Within r2SCAN+U, at the ground state's structure, KGdSiS4 (P21/m) is found to have a Ce(III) 5d level depth below E_C (est.) of 0.19 eV.